DFT results

[r2SCAN meta-GGA] CsNaCd2Sb2 in P-3m1, -3% uniaxial strain along [1-100]: a-axis lattice constant = 4.782 angstrom, c-axis lattice parameter = 9.677 angstrom, mass density = 5.307 g/cm³, average nearest-neighbor distance ⟨d_NN⟩ = 3.061 angstrom, min. Cd–1NN distance = 2.821 angstrom, largest Cd–ligand distance in the first coordination shell = 3.498 angstrom